First-principles data

V_O with added H near the a-Al2O3/a-SiO2 interface, d_int = 0.6 Å (in a-Al2O3, from interface #1) by HSE06 (remark: one site in one model; a metastable level; the passivant doesn't stay bonded at the defect; includes a wider rearrangement of the stack; an unsure charge correction; its depth differs with its charge; this method missed its lab check) → Fermi level above the amorphous Al2O3 VBM at which charge states +3 and +2 have equal formation energy 4.33 eV